TiO₂ (anatase, 16 f.u.) with La on 1 of the Ti sites and 1 Li in interstitial positions, energetically preferred among sampled configurations, mechanically free, P1 structure | r²SCAN+rVV10 (remark: not checked against measurements) | mean bond distance around La 2.338 Å | smallest nearest-neighbor distance around La 2.298 Å | La-site ECoN 5.9 | largest lanthanum shift from the ideal position 0.05 Å | mean bond distance around Ti 1.938 Å | smallest nearest-neighbor distance around Ti 1.718 Å